CuIrBa₂S₅O [Cm] by r²SCAN (remark: doubtful: it includes the strain energy of another functional's geometry) -> ΔE_mix vs. I4/m Ba₂IrCuO₆ and I4/m Ba₂IrCuS₆ 84.87 meV/atom